When In5 Ti1 Zr4 (space group P4/mmm) is calculated with PET-OMAD-S (machine-learned potential), the bulk elastic modulus is 96 GPa.

We ran PET-OMAD-S (machine-learned potential) on Ca2 Ge3 Pd6 (space group P6̄2m) and found that its bulk elastic modulus is 106 GPa.

We ran DFT (r2SCAN) on the (001) surface of ullmannite-type IrSbSe (space group P213) (9.3 Å film) and found that its ionization potential is 5.0 eV.

We ran r²SCAN+rVV10 on the (0 1 0) facet of Bi2 Cl1 In1 S4 (space group C2/m) (9.7-Å-thick slab) and found that its electron affinity χ is 4.2 eV.

We ran EAM (force field) on Mo13 W2 (space group P1̄) and found that its volume per atom is 16 Å³ per atom.

We ran rev-vdW-DF2 on a Ni atom occupying an Au lattice site (Ni_{Au}) (7-fold site) in Au2 Ge2 Sc1 Y1 (space group P3m1) (1 of 8 replaced) (remark: doubtful: it includes the strain energy of another functional's geometry) and found that its substitution energy E_sub is -0.3 eV.

When a Bi atom occupying a Pt lattice site (Bi_{Pt}) in Pt1 S3 Se5 Sn3 (space group P3m1) (1 of 4 replaced) is calculated with optB86b-vdW (remark: doubtful: the moment doesn't fit the electron count, so bands are partly filled on this k-mesh), the total magnetization of the cell is 0.682 Bohr magnetons and the highest spin moment of any atom is 0.060 Bohr magnetons.

When a Sc atom occupying a Hf lattice site (Sc_{Hf}) (next to 2 Au, 6 Hf and 5 Zn) in Au1 Hf4 Zn3 (space group Pmm2) (1 of 16 replaced) is calculated with DFT (r2SCAN), the substitution energy E_sub is -0.3 eV.

When the (1 0 1) facet of Bi1 O2 Sc2 (space group I4/mmm) (7.0-Å-thick slab) is calculated with HSE12 (remark: doubtful: the k-mesh, or the interpolation on it, may be too coarse), the E_vac − EF is 3.0 eV.

We ran hybrid DFT (HSE06) on a neutral Se vacancy (5-fold site) in SrLaAgSe3 (space group Cmcm) (36-atom cell) and found that its calculated largest energy gap near the Fermi level is 1.214 eV and its calculated energy gap between occupied and unoccupied states is 1.214 eV.

When Pt3 Rh1 V2 (space group Pmm2) is calculated with DFT (PBEsol), the volume per atom is 14 Å³ per atom.

We ran hybrid DFT (HSE06) on a neutral Ag vacancy (site 2 of 3) in Ca2Ag4Zn3Al (space group P-4m2) (30-atom cell) (remark: doubtful) and found that its mean density of states in a window of roughly ±0.4 eV centred on EF is 0.348 states/eV per atom.

We ran DFT (LDA) on the (0 1 0) facet of Ga1 Ge2 Ni2 (space group Pmmn) (8.2-Å-thick slab) and found that its E_vac − EF is 4.7 eV.

We ran DFT (r2SCAN) on the (100) surface of ScRu4Sn3 (space group I4/mmm) (9.0 Å film) (remark: doubtful) and found that its mean density of states in a window of roughly ±0.2 eV centred on EF is 0.558 states/eV per atom.

We ran HISS on a Co atom occupying a Pt lattice site (Co_{Pt}) (site 2 of 3) in Al3 Ni1 Pt1 (space group P3m1) (1 of 12 replaced) and found that its mean density of states in a window of roughly ±0.4 eV centred on EF is 0.178 states/eV per atom.

We ran DFT (r2SCAN) on Ga1 Sc2 Te1 (space group Cmcm) and found that its volume per atom is 23 Å³ per atom.

When Al1 Ga1 In2 Se6 (space group C2/c) is calculated with DFT (r2SCAN), the volume per atom is 27 Å³ per atom.

We ran EV93 on a Sn atom occupying a Ni lattice site (Sn_{Ni}) in ilmenite NiTiO₃ (space group R3̄) (12.5% Sn substitution) (remark: not the ground state) and found that its total magnetization of the cell is 11.99 Bohr magnetons and its highest spin moment of any atom is 1.474 Bohr magnetons.

We ran vdW-DF-cx on the (1 0 0) facet of Ga2 Pd6 Sc1 (space group C2/m) (7.6-Å-thick slab) (remark: doubtful: it includes the strain energy of another functional's geometry) and found that its surface energy per unit area is 1.7 J/m^2.

We ran DFT (r2SCAN) on a neutral N-on-C antisite in Cs2LiCoC6N6 (space group Fm-3m) (32-atom cell) and found that its mean outward relaxation of the nearest neighbours around the defect is 0.336 Å and its maximum host-atom displacement is 0.822 Å.

When neutral Mo on the Ag site (Mo_{Ag}) (site 2 of 2) in Ag2 Al1 Mo12 Pt1 (space group P2/m) (32-atom supercell, referenced to the pure elements) is calculated with DFT (r2SCAN), the energy of formation is -1.4 eV.

When a neutral La vacancy (V_{La}) (next to 2 Pd and 1 Pt) in La8 Pd5 Pt1 (space group I4̄) (simulation box of 28 atoms) is calculated with hybrid DFT (HSE06), the mean density of states in a window of roughly ±0.4 eV centred on EF is 0.731 states/eV per atom.

We ran PET-OMat-S (machine-learned potential) on Ge substituting for Al in In2Al (space group C2/c) (1 in 8) and found that its substitution energy E_sub is 0.0 eV.

When Pt5 Rh4 Zn1 (space group P4/mmm) is calculated with DFT (PBEsol), the mean density of states in a window of roughly ±0.2 eV centred on EF is 1.478 states/eV per atom, the GH is 109.2 GPa, the polycrystalline Young's modulus (Hill) is 288.7 GPa, the elastic stiffness constant C11 is 438.0 GPa, the elastic stiffness constant C12 is 164.5 GPa and the elastic stiffness constant C13 is 216.8 GPa.

We ran SG4 on PdZn3 (space group I4/mmm) and found that its calculated band-gap energy is 0.0 eV.

When an Au atom occupying a Cu lattice site (Au_{Cu}) in Al1 Cu1 Mo3 Nb3 (space group R3) (1 of 4 replaced) is calculated with vdW-DF3-opt1, the mean density of states in a window of roughly ±0.4 eV centred on EF is 1.073 states/eV per atom.

When the (0 1 0) facet of Ca1 Rb2 S4 Zn2 (space group C2/m) (5.9-Å-thick slab) is calculated with DFT (PBEsol), the electron affinity χ is 2.7 eV.

When a Mo atom occupying an Al lattice site (Mo_{Al}) in V₂AlC MAX phase (space group P6₃/mmc) (1 of 8 replaced) is calculated with r²SCAN+rVV10 (remark: doubtful: it includes the strain energy of another functional's geometry), the substitution energy E_sub is 1.2 eV.

When S substituting for O (site 5 of 5) in Li4TeO5 (space group P-1) (1 in 20) is calculated with DFT (PBEsol) (remark: doubtful: the cell isn't fully relaxed), the calculated largest energy gap near the Fermi level is 2.157 eV and the calculated energy gap between occupied and unoccupied states is 2.157 eV.

When Hf2 Se3 (space group R3̄) is calculated with rSCAN, the mean density of states in a window of roughly ±0.4 eV centred on EF is 0.391 states/eV per atom.

We ran RS-DDH on Au1 O2 Rb5 Te1 (space group P4/mmm) and found that its 50th-percentile optical transition energy is 8.246 eV.

When Bi5 Sb1 Se3 Te6 (space group Cm) is calculated with r²SCAN+D3(BJ), the a is 22.29 Å, the unit cell dimension b is 4.286 Å, the lattice parameter c is 11.49 Å, the density ρ is 7.290 g cm⁻³, the mean NN distance is 3.001 Å and the interaxial angle β in the conventional cell is 115.8 degrees.